Computed values

| Crystal | Space group | Functional | Self-trapping energy E$_{ST}$ of a hole [eV] | Self-trapped hole level depth [eV] |
|---|---|---|---|---|
| monoclinic Na$_{2}$PbMgO$_{4}$ | P2/m | DFT-r2SCAN | 0.71 | 1.84 |